Computed values

Calculations on PrNi2Bi2 (P4/nmm) with DFT-r2SCAN yield a Pr 5d PDOS per atom integrated over occupied states of 2.3, an occupied Pr 5d band center relative to the Fermi level of -2.37 eV, a Ni 3d PDOS per atom integrated over occupied states of 9.0, an occupied Ni 3d band center relative to the Fermi level of -1.69 eV, a Bi 6s PDOS per atom integrated over occupied states of 1.7 and an occupied Bi 6s band center relative to the Fermi level of -11.63 eV. Calculations on Rb₃Li₂HgF₈ (P3̄m1, No. 164) with DFT-r2SCAN yield a Rb 4p PDOS per atom integrated over occupied states of 6.0, an occupied Rb 4p band center relative to the Fermi level of -7.72 eV, a Hg 5d PDOS per atom integrated over occupied states of 9.7, an occupied Hg 5d band center relative to the Fermi level of -4.67 eV, a F 2p PDOS per atom integrated over occupied states of 5.7 and an occupied F 2p band center relative to the Fermi level of -1.74 eV. Calculations on RbKYb2P2 (P4mm) with r2SCAN+rVV10 yield a Rb 4p PDOS per atom integrated over occupied states of 5.9, an occupied Rb 4p band centre relative to the VBM of -13.36 eV, a K 3p PDOS per atom integrated over occupied states of 6.0, an occupied K 3p band centre relative to the VBM of -16.29 eV, an Yb 5d PDOS per atom integrated over occupied states of 1.6 and an Yb 4f PDOS per atom integrated over occupied states of 13.8. With DFT-r2SCAN, we obtain for AgPtAsO₆ (P3̄1c, No. 163) an As 4p PDOS per atom integrated over occupied states of 1.1, an occupied As 4p band center relative to the Fermi level of -6.21 eV, an O 2p PDOS per atom integrated over occupied states of 4.9 and an occupied O 2p band center relative to the Fermi level of -3.73 eV. With DFT-r2SCAN, we obtain for Sn₄(C₂O₄)(PO₄)₂ (P2₁/c, No. 14) a P 3p PDOS per atom integrated over occupied states of 1.1, an occupied P 3p band centre relative to the VBM of -6.09 eV, an O 2p PDOS per atom integrated over occupied states of 4.9 and an occupied O 2p band centre relative to the VBM of -4.18 eV. Calculations on Y₄Cu₃Ga (R3̄m, No. 166) with DFT-r2SCAN yield an Y 4d PDOS per atom integrated over occupied states of 2.2, an occupied Y 4d band center relative to the Fermi level of -2.05 eV, a Cu 3d PDOS per atom integrated over occupied states of 9.7, an occupied Cu 3d band center relative to the Fermi level of -3.15 eV, a Ga 4s PDOS per atom integrated over occupied states of 1.2 and an occupied Ga 4s band center relative to the Fermi level of -6.46 eV. With DFT-r2SCAN, we obtain for Sr₂Rh₂Sn₃ (C2/m, No. 12) a Rh 4d PDOS per atom integrated over occupied states of 8.6, an occupied Rh 4d band center relative to the Fermi level of -2.31 eV, a Sn 5s PDOS per atom integrated over occupied states of 1.5, an occupied Sn 5s band center relative to the Fermi level of -7.68 eV, a Sn 5p PDOS per atom integrated over occupied states of 3.0 and an occupied Sn 5p band center relative to the Fermi level of -2.97 eV. With r2SCAN+U, we obtain for K2PbUBr8 (P2/m) a K 3p PDOS per atom integrated over occupied states of 6.0, an occupied K 3p band centre relative to the VBM of -12.37 eV, a Pb 6s PDOS per atom integrated over occupied states of 2.0, an occupied Pb 6s band centre relative to the VBM of -6.69 eV, a Pb 6p PDOS per atom integrated over occupied states of 1.3 and a U 6d PDOS per atom integrated over occupied states of 2.2. With r2SCAN+rVV10, we obtain for Sr2SnGeN (P21/m) a Sn 5s PDOS per atom integrated over occupied states of 1.6, an occupied Sn 5s band center relative to the Fermi level of -7.32 eV, a Sn 5p PDOS per atom integrated over occupied states of 3.3, an occupied Sn 5p band center relative to the Fermi level of -2.31 eV, a Ge 4s PDOS per atom integrated over occupied states of 1.3 and an occupied Ge 4s band center relative to the Fermi level of -9.06 eV. With DFT-r2SCAN, we obtain for SrAu2GaAl (P4/nmm) an Au 5d PDOS per atom integrated over occupied states of 9.6, an occupied Au 5d band center relative to the Fermi level of -5.22 eV, a Ga 4s PDOS per atom integrated over occupied states of 1.4, an occupied Ga 4s band center relative to the Fermi level of -6.14 eV, a Ga 4p PDOS per atom integrated over occupied states of 2.4 and an occupied Ga 4p band center relative to the Fermi level of -2.98 eV. Calculations on RbPbI₃ (Pnma, No. 62) with r2SCAN+rVV10 yield a Rb 4p PDOS per atom integrated over occupied states of 6.0, an occupied Rb 4p band centre relative to the VBM of -10.23 eV, a Pb 6s PDOS per atom integrated over occupied states of 2.0, an occupied Pb 6s band centre relative to the VBM of -6.87 eV, a Pb 6p PDOS per atom integrated over occupied states of 1.6 and an I 5p PDOS per atom integrated over occupied states of 5.4. Calculations on Tl2CuAsO4 (P21/c) with DFT-r2SCAN yield an As 4s PDOS per atom integrated over occupied states of 0.6, an occupied As 4s band centre relative to the VBM of -10.00 eV, an As 4p PDOS per atom integrated over occupied states of 1.2, an occupied As 4p band centre relative to the VBM of -6.48 eV, an O 2p PDOS per atom integrated over occupied states of 5.0 and an occupied O 2p band centre relative to the VBM of -4.36 eV. Calculations on C₉H₆S₂ (P1̄, No. 2) with r2SCAN+rVV10 yield a C 2p PDOS per atom integrated over occupied states of 3.1, a H 1s PDOS per atom integrated over occupied states of 0.7, an occupied H 1s band centre relative to the VBM of -6.22 eV, a S 3p PDOS per atom integrated over occupied states of 4.1 and an occupied S 3p band centre relative to the VBM of -2.62 eV. Calculations on La₆Ag₂ON (P2₁/c, No. 14) with r2SCAN+rVV10 yield a La 5d PDOS per atom integrated over occupied states of 2.0, an occupied La 5d band center relative to the Fermi level of -1.63 eV, a La 4f PDOS per atom integrated over occupied states of 0.1, an occupied La 4f band center relative to the Fermi level of -2.23 eV, an Ag 4d PDOS per atom integrated over occupied states of 9.7 and an occupied Ag 4d band center relative to the Fermi level of -5.02 eV. Calculations on Hf₂S₃ (Cc, No. 9) with DFT-r2SCAN yield a Hf 5d PDOS per atom integrated over occupied states of 3.0, a S 3p PDOS per atom integrated over occupied states of 4.5 and an occupied S 3p band center relative to the Fermi level of -4.72 eV. Calculations on La₃CeO₄Se₃ (Amm2, No. 38) with DFT-r2SCAN yield a Ce 4f PDOS per atom integrated over occupied states of 1.2, an occupied Ce 4f band center relative to the Fermi level of -0.55 eV, an O 2p PDOS per atom integrated over occupied states of 4.7, an occupied O 2p band center relative to the Fermi level of -4.75 eV, a Se 4p PDOS per atom integrated over occupied states of 4.4 and an occupied Se 4p band center relative to the Fermi level of -3.79 eV. Calculations on HfNi₃Ga₂ (P6₃/mmc, No. 194) with DFT-r2SCAN yield a Hf 5d PDOS per atom integrated over occupied states of 3.0, an occupied Hf 5d band center relative to the Fermi level of -2.86 eV, a Ni 3d PDOS per atom integrated over occupied states of 8.8, an occupied Ni 3d band center relative to the Fermi level of -2.30 eV, a Ga 4s PDOS per atom integrated over occupied states of 1.2 and an occupied Ga 4s band center relative to the Fermi level of -7.41 eV. Calculations on Sr₂Au₆ZnGe (C2/m, No. 12) with DFT-r2SCAN yield a Ge 4p PDOS per atom integrated over occupied states of 3.3 and an occupied Ge 4p band center relative to the Fermi level of -3.47 eV. With r2SCAN+rVV10, we obtain for (NH₄)₃Zr₂(SO₄)F₉·2H₂O (C2/m, No. 12) a S 3p PDOS per atom integrated over occupied states of 1.2, an occupied S 3p band centre relative to the VBM of -5.50 eV, an O 2p PDOS per atom integrated over occupied states of 4.9, an occupied O 2p band centre relative to the VBM of -2.85 eV, a F 2p PDOS per atom integrated over occupied states of 5.6 and an occupied F 2p band centre relative to the VBM of -3.43 eV. With r2SCAN+rVV10, we obtain for MgGaBr₃ (Pnma, No. 62) a Ga 4s PDOS per atom integrated over occupied states of 1.9, an occupied Ga 4s band centre relative to the VBM of -3.03 eV, a Ga 4p PDOS per atom integrated over occupied states of 1.0, a Br 4p PDOS per atom integrated over occupied states of 5.6 and an occupied Br 4p band centre relative to the VBM of -2.58 eV. Calculations on Mn₂Fe₂Co₂GaAl (P4̄m2, No. 115) with DFT-r2SCAN yield a Mn 3d PDOS per atom integrated over occupied states of 5.7, an occupied Mn 3d band center relative to the Fermi level of -2.94 eV, a Fe 3d PDOS per atom integrated over occupied states of 6.9, an occupied Fe 3d band center relative to the Fermi level of -2.43 eV, a Co 3d PDOS per atom integrated over occupied states of 7.9 and an occupied Co 3d band center relative to the Fermi level of -2.37 eV. With DFT-r2SCAN, we obtain for Y₅As₂O₁₀Br (C2/m, No. 12) an O 2p PDOS per atom integrated over occupied states of 4.9, an occupied O 2p band centre relative to the VBM of -2.92 eV, a Br 4p PDOS per atom integrated over occupied states of 5.4 and an occupied Br 4p band centre relative to the VBM of -2.15 eV. With r2SCAN+U, we obtain for BaSrNiF₆ (P3̄1c, No. 163) a Ba 5p PDOS per atom integrated over occupied states of 5.9, an occupied Ba 5p band centre relative to the VBM of -9.69 eV, a Ni 3d PDOS per atom integrated over occupied states of 8.1, an occupied Ni 3d band centre relative to the VBM of -1.34 eV, a F 2p PDOS per atom integrated over occupied states of 5.8 and an occupied F 2p band centre relative to the VBM of -2.30 eV. With DFT-r2SCAN, we obtain for Sc₅InGe₂ (I4/mcm, No. 140) a Ge 4s PDOS per atom integrated over occupied states of 1.4, an occupied Ge 4s band center relative to the Fermi level of -8.77 eV, a Ge 4p PDOS per atom integrated over occupied states of 3.3 and an occupied Ge 4p band center relative to the Fermi level of -2.57 eV.